When RbLiSnBrCl₅ (P1, triclinic) is calculated with AM05, the mixing energy relative to RbLiSnCl₆ and RbLiSnBr₆ in the P312 structure is -0.930 meV/atom. When RbLiSnBr₃Cl₃ (P1, triclinic) is calculated with WC (remark: doubtful: it includes the strain energy of another functional's geometry), the mixing energy relative to RbLiSnCl₆ and RbLiSnBr₆ in the P312 structure is 0.484 meV/atom.